First-principles data

With r2SCAN meta-GGA, we obtain for Al6Ge5 (space group R-3c) a NN Ge–Ge separation of 2.48 Å and a NN Al–Ge separation of 2.50 Å.
With r2SCAN meta-GGA, we obtain for tetragonal Ba5Ca4 (space group I4/mmm, tetragonal) a NN Ca–Ca separation of 3.92 Å and a NN Ba–Ca separation of 4.10 Å.
With r²SCAN+U, we obtain for Mn2ScO4 (space group Imma) a NN Mn–O separation of 1.98 Å and a NN Sc–O separation of 2.07 Å.
With r2SCAN meta-GGA, we obtain for orthorhombic Hf2Fe2Al (space group Cmmm, orthorhombic) a NN Fe–Fe separation of 2.32 Å, a NN Hf–Fe separation of 2.64 Å and a NN Fe–Al separation of 2.66 Å.
With r2SCAN meta-GGA, we obtain for tetragonal La2TiPd3Sb4 (space group P-4m2, tetragonal) a NN Pd–Sb separation of 2.62 Å, a NN Ti–Sb separation of 2.76 Å and a NN La–Pd separation of 3.47 Å.
Calculations on rhombohedral Cs4NdAc3S8 (space group R-3m, rhombohedral) with r²SCAN+rVV10 yield a NN Nd–S separation of 2.90 Å, a NN Ac–S separation of 2.99 Å and a NN Cs–S separation of 3.52 Å.
With r2SCAN meta-GGA, we obtain for monoclinic KDyP4O12 (space group C2/c, monoclinic) a NN P–O separation of 1.48 Å, a NN Dy–O separation of 2.32 Å and a NN K–O separation of 2.73 Å.
Calculations on orthorhombic Y6PtAu5 (space group Immm, orthorhombic) with r2SCAN meta-GGA yield a NN Y–Pt separation of 3.04 Å and a NN Y–Au separation of 3.07 Å.